First-principles data

We ran PBEsol ΔSCF on r2SCAN+rVV10 geometries on a Ru atom (bonded to 3 Ti of the surface) of reacted RuO4 (split into Ru (on Ti) and 4 × O (on Ti)) on bare TiN(111), ending in Ti (coverage 1.08 per nm²) (remark: not checked against measurements; other products may be lower; less sure for a transition metal in a compound) and found that its E_B(Ru 3d5/2) + Φ(adsorbate-free surface) − E_B(Ru 3d5/2 of Ru bonded to 4 O in gas-phase RuO₄) is -11.35 eV.